Pb₂SnMgTeS₃ (space group P1̄) by r2SCAN (remark: doubtful: the cell and its end members may not have kept one structure) => E_mix (ref. Pb₂SnMgTe₄ and Pb₂SnMgS₄, both C2/m) 46.45 meV per atom